vdW-DF-cx predicts that monoclinic LaYTa<sub>2</sub>O<sub>8</sub> [C2] has a mean atomic volume of 12.9 A^3/atom.